Calculated properties

α-cristobalite SiO<sub>2</sub>(101) surface with 4.9 single silanol groups/nm², reaction O-SnCl3* + H2O → O-SnCl2(OH)* + HCl (co-reactant's ligand exchange; following O-H* + SnCl4 → O-SnCl3* + HCl; the grafted Sn is bonded to one O of the surface), 1.63 nm² cell; r2SCAN+rVV10 (remark: charges from the smooth valence density); Bader charge of the reacting Sn atom at the transition state 2.26 e; Bader charge of the reacting Cl atom at the transition state -0.50 e